* Ba₂CaSb₂ (space group Ibam): r2SCAN+rVV10 electron effective mass for density of states calculations 0.39 m_0, N_C (300 K) 6e+18 per cm³, energy separation between the two lowest conduction bands 0.09 eV, hole effective mass m_p* 0.39 m_0, m_dh* 0.51 m_0, VB effective density of states at 300 K 9.2e+18 per cm³
* NaTlSiF₆ (space group P312): DFT-r2SCAN electron effective mass for density of states calculations 2.1 m_0, N_C (300 K) 7.7e+19 per cm³, energy separation between the two lowest conduction bands 1.10 eV, hole effective mass m_p* 1.7 m_0, m_dh* 3.3 m_0, VB effective density of states at 300 K 1.5e+20 per cm³
* C₁₆H₁₆ClNO₃S (space group P2₁): r2SCAN+rVV10 electron effective mass for density of states calculations 13 m_0, N_C (300 K) 1.1e+21 per cm³, energy separation between the two lowest conduction bands 0.00 eV, hole effective mass m_p* 13 m_0, m_dh* 10 m_0, VB effective density of states at 300 K 7.9e+20 per cm³
* Rb₂ThBr₄Cl₂ (space group C2/m): r2SCAN+rVV10 electron effective mass for density of states calculations 16 m_0, N_C (300 K) 1.6e+21 per cm³, energy separation between the two lowest conduction bands 0.16 eV, hole effective mass m_p* 2.0 m_0, m_dh* 3.6 m_0, VB effective density of states at 300 K 1.7e+20 per cm³
* C₈H₁₁N₃O₆S (space group P1̄): r2SCAN+rVV10 electron effective mass for density of states calculations 6.2 m_0, N_C (300 K) 3.8e+20 per cm³, energy separation between the two lowest conduction bands 0.25 eV, hole effective mass m_p* 32 m_0, m_dh* 15 m_0, VB effective density of states at 300 K 1.4e+21 per cm³
* Rb2CaMnCl6 (space group Fm-3m): r2SCAN+U+rVV10 electron effective mass for density of states calculations 6.3 m_0, N_C (300 K) 4e+20 per cm³, energy offset of the next same-spin conduction band 0.00 eV, hole effective mass m_p* 12 m_0, m_dh* 17 m_0, VB effective density of states at 300 K 1.8e+21 per cm³
* Gd3FeAlS7 (space group P63): DFT-r2SCAN electron effective mass for density of states calculations 7.0 m_0, N_C (300 K) 4.6e+20 per cm³, energy offset of the next same-spin conduction band 0.19 eV, absolute energy difference between the majority- and minority-spin conduction band edges 0.00 eV, hole effective mass m_p* 4.1 m_0, m_dh* 3.6 m_0
* TlInO₃ (space group R3̄): DFT-r2SCAN electron effective mass for density of states calculations 0.11 m_0, N_C (300 K) 9.2e+17 per cm³, energy separation between the two lowest conduction bands 3.53 eV, hole effective mass m_p* 3.7 m_0, m_dh* 13 m_0, VB effective density of states at 300 K 1.2e+21 per cm³
* AcNpN2I (space group P21/m): r2SCAN+rVV10 electron effective mass for density of states calculations 9.2 m_0, N_C (300 K) 7e+20 per cm³, energy offset of the next same-spin conduction band 0.21 eV, hole effective mass m_p* 4.8 m_0, m_dh* 8.1 m_0, VB effective density of states at 300 K 5.7e+20 per cm³
* Rb₃LiU₃S₈ (space group R3̄m): r2SCAN+rVV10 electron effective mass for density of states calculations 6.4 m_0, N_C (300 K) 4.1e+20 per cm³, energy offset of the next same-spin conduction band 0.02 eV, absolute energy difference between the majority- and minority-spin conduction band edges 0.91 eV, hole effective mass m_p* 8.6 m_0, m_dh* 8.1 m_0
* RbCe(SO₄)₂·H₂O (space group P2₁/c): r2SCAN+U electron effective mass for density of states calculations 38 m_0, N_C (300 K) 5.8e+21 per cm³, energy offset of the next same-spin conduction band 0.00 eV, absolute energy difference between the majority- and minority-spin conduction band edges 0.89 eV, m_dh* 23 m_0, VB effective density of states at 300 K 2.7e+21 per cm³
* C11H17FN8O3 (space group P-1): r2SCAN+rVV10 electron effective mass for density of states calculations 7.0 m_0, N_C (300 K) 4.6e+20 per cm³, energy separation between the two lowest conduction bands 0.10 eV, hole effective mass m_p* 13 m_0, m_dh* 9.0 m_0, VB effective density of states at 300 K 6.7e+20 per cm³
* C₂H₁₀BGa (space group P2₁2₁2₁): r2SCAN+rVV10 electron effective mass for density of states calculations 7.1 m_0, N_C (300 K) 4.7e+20 per cm³, energy separation between the two lowest conduction bands 0.00 eV, hole effective mass m_p* 20 m_0, m_dh* 17 m_0, VB effective density of states at 300 K 1.8e+21 per cm³
* C9H11Cu2N15 (space group P-1): r2SCAN+rVV10 electron effective mass for density of states calculations 18 m_0, N_C (300 K) 1.9e+21 per cm³, energy offset of the next same-spin conduction band 0.09 eV, hole effective mass m_p* 5.4 m_0, in-plane effective mass of holes 5.7 m_0, m_dh* 4.7 m_0
* MnVF₅·2H₂O (space group Imma): r2SCAN+U electron effective mass for density of states calculations 30 m_0, N_C (300 K) 4.2e+21 per cm³, energy offset of the next same-spin conduction band 1.23 eV, hole effective mass m_p* 7.5 m_0, m_dh* 15 m_0, VB effective density of states at 300 K 1.4e+21 per cm³
* Cs2RbAgF6 (space group Fm-3m): DFT-r2SCAN electron effective mass for density of states calculations 34 m_0, N_C (300 K) 4.9e+21 per cm³, energy offset of the next same-spin conduction band 0.00 eV, m_dh* 38 m_0, VB effective density of states at 300 K 5.9e+21 per cm³, energy separation to the next valence band of the same spin 0.00 eV
* Fe₃F₈·2H₂O (space group P1̄): r2SCAN+U electron effective mass for density of states calculations 38 m_0, N_C (300 K) 5.9e+21 per cm³, energy offset of the next same-spin conduction band 0.00 eV, absolute energy difference between the majority- and minority-spin conduction band edges 0.01 eV, hole effective mass m_p* 37 m_0, m_dh* 14 m_0
* Rb₃PbCr₂Cl₉ (space group C2): r2SCAN+U+rVV10 electron effective mass for density of states calculations 2.0 m_0, N_C (300 K) 7.2e+19 per cm³, energy offset of the next same-spin conduction band 0.53 eV, absolute energy difference between the majority- and minority-spin conduction band edges 1.65 eV, hole effective mass m_p* 1.6 m_0, m_dh* 0.99 m_0
* KCaGeBr5 (space group C2/c): r2SCAN+rVV10 electron effective mass for density of states calculations 2.6 m_0, N_C (300 K) 1.1e+20 per cm³, energy separation between the two lowest conduction bands 0.06 eV, hole effective mass m_p* 1.2 m_0, m_dh* 3.5 m_0, VB effective density of states at 300 K 1.7e+20 per cm³
* RbVBr₃ (space group P6₃cm): r2SCAN+U+rVV10 electron effective mass for density of states calculations 15 m_0, N_C (300 K) 1.4e+21 per cm³, energy offset of the next same-spin conduction band 0.00 eV, hole effective mass m_p* 8.8 m_0, m_dh* 8.6 m_0, VB effective density of states at 300 K 6.3e+20 per cm³
* ordered ZnTe₀.₅S₀.₅ (space group P4̄m2): DFT-r2SCAN electron effective mass for density of states calculations 0.17 m_0, N_C (300 K) 1.8e+18 per cm³, energy separation between the two lowest conduction bands 1.59 eV, hole effective mass m_p* 0.46 m_0, m_dh* 1.4 m_0, VB effective density of states at 300 K 4e+19 per cm³
* K5NaO3 (space group C2/m): DFT-r2SCAN electron effective mass for density of states calculations 0.42 m_0, N_C (300 K) 6.9e+18 per cm³, energy separation between the two lowest conduction bands 1.91 eV, hole effective mass m_p* 8.0 m_0, m_dh* 15 m_0, VB effective density of states at 300 K 1.4e+21 per cm³
* TlHfPS₅ (space group P1̄): r2SCAN+rVV10 electron effective mass for density of states calculations 2.6 m_0, N_C (300 K) 1e+20 per cm³, energy separation between the two lowest conduction bands 0.16 eV, hole effective mass m_p* 1.9 m_0, m_dh* 4.0 m_0, VB effective density of states at 300 K 2e+20 per cm³
* TlCuZrS₃ (space group Cmcm): DFT-r2SCAN electron effective mass for density of states calculations 1.4 m_0, N_C (300 K) 4.1e+19 per cm³, energy separation between the two lowest conduction bands 0.00 eV, hole effective mass m_p* 0.74 m_0, m_dh* 1.8 m_0, VB effective density of states at 300 K 6e+19 per cm³